DFT results

## amorphous InGaZnO₄, Ga atom (bonded to 4 O at 1.81 to 1.87 Å) (the lower in coupling of 2 such), defect-free quenched configuration #5
DFT-r2SCAN results
remark: such values missed their lab check; a learned potential made the glass
nuclear quadrupole coupling constant C_Q of ⁷¹Ga: 14.9 MHz
electric field gradient asymmetry parameter: 0.36